Calculated properties

* TiTaInC (No. 187): PET-OMAD-S (machine-learned potential) E_f -0.65 eV/atom
* GaAl₃PAs₃ (No. 38), (001) in-plane biaxial strain of +1.5%: DFT-PBEsol (remark: without LO-TO splitting) highest-frequency Γ mode without LO–TO splitting 397 cm⁻¹
* VMo (No. 129): DFT-HSE06 (remark: without LO-TO splitting) highest-frequency Γ mode without LO–TO splitting 337 cm⁻¹
* zinc-blende CdSe, -0.8% [111] uniaxial strain: WC strain energy E_s 0.528 meV/atom, uniaxial stress (tension positive) -0.454 GPa
* CsTlSnCl5Br (Imm2): r²SCAN+SOC effective mass of electrons 0.52 m₀
* NaInZrF₆ (No. 149): r²SCAN+SOC E_f -3.30 eV/atom
* tetradymite-type Sb₂SeTe₂, +6.75% [1-100]/[0001] shear strain: rVV10 lowest Γ-point phonon frequency excluding acoustic modes (imaginary reported as negative) 39.12 cm⁻¹
* Mg₄HfAg (No. 123): DFT-PBEsol lowest Γ-point phonon frequency excluding acoustic modes (imaginary reported as negative) 60.49 cm⁻¹